Calculated properties

Crystal; Space group; Method; ΔHf [eV/atom]
LaRu2SbN; Cmcm; r²SCAN; -0.65